DFT results

ωB97X-D3(BJ) run on the gas-phase oxidative addition Rh(CH2CHCH2)(CO) + CH3OH → RhH(CH2CHCH2)(CH3O)(CO) finished: Hirshfeld charge on the Rh in the first reactant = 0.19 e, O-H distance (reacting bond in the second reactant) = 0.96 Å, O-H Mayer bond order (reacting bond in the second reactant) = 0.98, Hirshfeld charge on the O in the second reactant = -0.26 e